First-principles data

When w-AlN:Y with Y at 16.7% of cation sites ((0001) layer biaxially strained by -1%, one Al$_{40}$Y$_8$N$_{48}$ quasirandom cell, no configurational averaging) is calculated with LDA (remark: not checked against measurements), the longitudinal wave velocity along the c axis at constant electric displacement is 9.22 km s⁻¹. When V_O with added H near the a-Al$_2$O$_3$/a-InGa$_3$Zn$_2$O$_8$ interface (z = 5.2 Å into amorphous Al$_2$O$_3$, with z = 0 at interface 1) is calculated with HSE06 (remark: one site in one model; a lower structure may be missing; not checked against measurements), the hydrogen binding energy with respect to interstitial H 4.1 Å into amorphous Al$_2$O$_3$ (positive = bound), Fermi level at the conduction-band minimum of amorphous InGa$_3$Zn$_2$O$_8$ is 0.71 eV. We ran RPBE on r2SCAN+rVV10 geometries on Ti adatom on a free-standing 1H-MoS$_2$ monolayer containing a single top-layer S vacancy (remark: not checked against measurements; the top is a crossing of two electronic states; assumes that the spin changes freely) and found that its energy barrier for penetration through the sheet from above, measured from the landing site is 4.93 eV and its penetration barrier from below, relative to the landing site is 2.71 eV. When BuPO3H2 adsorbed on hydroxylated monoclinic HfO2(-111), with 2.3 terminal OH and 2.3 bridging OH per nm² (molecularly adsorbed at 0.76 per nm²) is calculated with r2SCAN+rVV10 (remark: not checked against measurements; at best metastable, as a reacted form is lower in r2SCAN+rVV10), the E$_{slab}$+ads − E$_{slab}$ − E$_{ads}$,free is -2.67 eV. When a 4-layer stack of InSe in AbbA BaaB AccA CaaC stacking (stacking written from the bottom layer up, anion sites capitalized) is calculated with HSE06 on r2SCAN+rVV10 geometries (remark: not checked against measurements), the projected weight of the lowest-energy conduction band state on layer 1 from the bottom is 18 %, the projected weight of the lowest-energy conduction band state on layer 2 from the bottom is 30 %, the projected weight of the lowest-energy conduction band state on layer 3 from the bottom is 32 % and the projected weight of the lowest-energy conduction band state on layer 4 from the bottom is 20 %. We ran PBEsol ΔSCF on r2SCAN+rVV10 geometries on an F atom (bonded to I, and to Cu of the surface; F-I 2.01 Å, F-surface Cu 2.27 Å; one of 2 alike) of intact adsorbed IF5 on Cu(111) (clean surface) (areal coverage of 1.14 per square nanometer) (remark: not checked against measurements; partly dissociated, with a bond stretched by over 18%) and found that its F 1s CLS w.r.t. I-bound F in IF$_5$(g) (heavy-neighbour distance 1.83 Å, adsorbate-free surface WF added) is -5.18 eV. When a Zn atom (with a share of the trapped electrons; neighbours O at 1.91, 2.02 and 2.07 Å; nearest metal Zn at 2.58 Å; 1.79 Å from the defect) at an O vacancy (charge 0; the missing O was bonded to 1 In and 3 Zn; nearest metals Zn at 1.7 Å, Zn at 1.8 Å, Zn at 2.1 Å, In at 2.2 Å and Zn at 2.9 Å) in In-Zn-O in the amorphous phase (In:Zn at. ratio 1:5) is calculated with r2SCAN (remark: not checked against measurements; a learned potential made the glass; it may ionize in a larger cell; with the core hole its sign may differ), the initial-state contribution to the Zn 1s binding energy shift from the average over Zn atoms in the defect-free film is 0.48 eV and the initial-state Zn 1s core-level shift (CLS) from the same atom's binding energy in the pristine structure is 0.63 eV. We ran r2SCAN+rVV10 on the etch step *GaF3 + HF(g) → *GaF3-F + H (on 1 O) (HF splitting its H-F bond) on fluorinated β-Ga2O3(010), with 2.9 terminal F and 8.7 bridging F per nm² (1.37 nm² slab model) (remark: the surface is metastable, as it has a lower form; charges from the smooth valence density) and found that its summed Bader partial charge of the atoms supplied by the gas (transition state) is -0.01 e and its total Bader charge of the gas-derived atoms in the adsorbed product state is 0.00 e. When gaseous BFI2⁺ (doublet, rearranged, cation of: fluorodiiodoborane) is calculated with ωB97X-D3(BJ), the Hirshfeld atomic charge of B is 0.25 e, the Hirshfeld atomic charge of F is -0.05 e, the per-atom I Hirshfeld charge is 0.40 e, the Hirshfeld spin population on the B atom is 0.01, the Hirshfeld spin population on the F atom is 0.00 and the unpaired spin population on each iodine from Hirshfeld analysis is 0.49. We ran r2SCAN+rVV10 on 4-atom Au nanocluster on ML h-BN (lowest-energy 2D structure, lying flat) (remark: the flat form may be barely stable, or a saddle) and found that its shortest Au-Au bond length in the cluster is 2.60 angstrom, its shortest distance to a surface B atom is 2.97 angstrom, its Q$_{Bader}$ of the cluster is -0.01 e, its net spin magnetisation of the cluster by Hirshfeld partitioning is 0.0 μB and its cluster/support interaction energy with the isolated cluster kept at its adsorbed geometry (positive for attraction) is 0.91 eV. We ran RPBE//rev-vdW-DF2 on the surface reaction BHN(CH$_3$)$_2$_ads → N(CH$_3$)$_2$_ads + BH_ads over Mo(321) (remark: not checked against measurements) and found that its ΔE of reaction with adsorbates at infinite separation is -0.42 eV. When Li$_2$PdH$_2$ (I4/mmm) (r2SCAN-optimized geometry) is calculated with HSE06 + Boltzmann transport with a constant mean free path (remark: the same calculation in r2SCAN missed its lab check; so anisotropic that a polycrystal's value can lie far from the mean), the low-field Hall coefficient R$_0$ for H ∥ a at T = 295 K is -5.95 ×10⁻¹⁰ m³/C, the weak-field ordinary Hall constant at 295 K for a c-axis field (positive if hole-like) is -7.87 ×10⁻¹⁰ m³/C and the ordinary Hall effect (OHE) coefficient averaged over orientations at 295 K (weak field, negative for electrons) is -6.59 ×10⁻¹⁰ m³/C. When gaseous SnHF2 (name: difluorohydridotin) is calculated with ωB97X-D3(BJ), the E$_{ZPE}$ is 0.260 eV. When the reaction La-O + H2O → La-OH + H-O of one molecule with one La-O bond in amorphous LaAlO$_3$ network (reaction at one typical 2.48 Å bond, where the attacked La has 8 O ligands and the departing O binds 4 La at 94°, 98° and 147° to that bond) is calculated with PBE0-D3(BJ) on r2SCAN+rVV10 geometries (remark: a learned potential made the glass; the attacked bond doesn't fully break), the calculated E$_g$ (Γ point, TS) is 5.92 eV and the calculated Γ-point band gap of the product supercell is 5.85 eV. We ran RPBE on WSi$_2$ (I4/mmm) (C11b structure, [001] tension at a constant hydrostatic pressure of 4 GPa, other stress components relaxed, stress and strain relative to the hydrostatic state) and found that its Cauchy stress at 1% tensile strain is 4.96 GPa, its Cauchy stress at 2.5% tensile strain is 11.5 GPa, its Cauchy stress at 5% tensile strain is 20.4 GPa and its Cauchy stress at 7.5% tensile strain is 27.2 GPa. We ran r2SCAN+rVV10 on the reaction Si-O + H2O → Si-OH + H-O of one molecule with one Si-O bond in hydrogen-free silicon oxycarbide glass with 9 atomic percent carbon (simulated as Si$_{42}$C$_{10}$O$_{64}$) (TS, one representative site with initial d(Si–O) = 1.63 Å and ∠Si–O–Si = 134°, attacked Si neighbors 4 O, leaving O neighbors 2 Si) (remark: the glass is a bond-switching model; the attacked bond doesn't fully break) and found that its q$_{Bader}$(attacked Si) is 3.25 e, its net Bader charge on the departing O is -1.55 e, its q$_{Bader}$(O of the molecule) is -1.38 e and its Bader charge on the transferred H atom is 0.65 e.